DFT results

cubic MgZrOsSn(1 0 0) surface (space group F-43m, no. 216) / r2SCAN / E_vac − EF: 3.39 eV
ZnIn2GeN4 (space group Pmn21), (110) surface / r2SCAN+rVV10 / IP: 5.43 eV
zero-dimensional perovskite Cs₄SnBr₆ / r2SCAN / K0: 12 GPa
trigonal MgSi₇C₇(01-11) surface (space group P3m1, no. 156) / r2SCAN (remark: may be polar) / E_surf: 2.54 J/m2
D022-TiGa3 (space group I4/mmm), (112) surface / r2SCAN / E_surf: 1.34 J/m2
orthorhombic TiVB₂ (space group Amm2, no. 38) / r2SCAN / ρ_calc: 5.14 g/cm^3 / energy above the lowest-energy combination of other phases: 17 meV atom⁻¹ / atomisation energy per atom: 6.33 eV/atom / total density of states (TDOS) at EF: 0.47 per eV per atom
orthorhombic GdMnNi₂Cu₂ (space group Imm2, no. 44) / phonons alone in PBEsol, with the spins held in order, at 300 K / phonon contribution to the electrical resistivity at 300 K: 20.70 micro-ohm cm / electron MFP for e-ph scattering ℓe-ph(300 K): 10.5 nm
LiCuAs (space group F-43m) / phonons alone in r2SCAN, at 300 K / mean free path of conduction electrons at 300 K with the r2SCAN meta-GGA: 9.8 nm
triclinic Na₃Se₄ (space group P1, no. 1) / Meep, on r2SCAN+rVV10 with the gap of HSE06 / wire-grid extinction ratio (ER) at λ = 193 nm: 45.3 dB / wire-grid transmittance T at λ = 193 nm: 28 %
trigonal SrIr₂O₆ (space group P-31m, no. 162), temperature: 300 / Boltzmann equation in PET-OMat, on a structure that the potential relaxed and DFT didn't / average fractional linewidth Γ/ω at T = 300 K from the phonon BTE with an ML potential: 1.29 % / proportion of lattice thermal conductivity due to interband phonon tunnelling at 300 K (Boltzmann transport, machine-learned interatomic potential): 2.39 % / relative contribution of four-phonon processes to the scattering of heat-carrying modes at 300 K, from the Boltzmann transport equation with a machine-learned potential: 8.0 % / MFP below which phonons contribute 50% of κ_lat at 300 K (ML potential, BTE): 31.3 nm
CuAgAsP3 (space group P21), temperature: 600, doping: 19 / r2SCAN with spin-orbit coupling / electron conductivity effective mass at 600 K and a carrier concentration of 10¹⁹ cm⁻³: 0.61 m_0 / doping-optimized n-type power factor at 600 K for a 10 fs scattering time: 32.4 μW/(cm K²) / (S²σ)_max for electron doping along the highest-PF axis (CRTA, τ = 10 fs, T = 600 K): 44.9 μW/(cm K²) / conductivity mass of holes (p = 10¹⁹ cm⁻³, T = 600 K): 0.59 m_0 / p-type power factor maximised over carrier concentration at 600 K for a 10 fs scattering time: 54.6 μW/(cm K²) / p-type PF_max (best axis, 600 K, τ = 10 fs): 75.4 μW/(cm K²)
triclinic Nd₂Zr₃O₉ (space group P-1, no. 2) / r2SCAN / high-frequency dielectric constant ε∞: 4.67 / wavenumber of the lowest optical phonon at the Γ point: 75 1/cm / max. Gamma-point phonon frequency (incl. LO/TO splitting): 776 1/cm / average frequency ω_avg of the polar lattice vibrations: 145 1/cm
orthorhombic SrZnO₂ (space group Pnma, no. 62) / r2SCAN / K0: 104 GPa
orthorhombic In₂TiO₅ (space group Pnma, no. 62) / r2SCANh / formation energy per atom: -2.42 eV/atom
Tl3NbS4 (space group I-43m) / r2SCAN+rVV10 / G: 7 GPa / modulus of elasticity: 19 GPa
BN (space group P42/mmc) / r2SCAN / formation energy per atom: 0.03 eV/atom; vs experimental value: BN (phase not stated): formation enthalpy -252 kJ/mol (298 K)